At the DFT-LDA level, CdMgSSe (R3m) (-0.75% biaxial strain in the (0001) plane) shows a computed bandgap energy of 1.09 eV.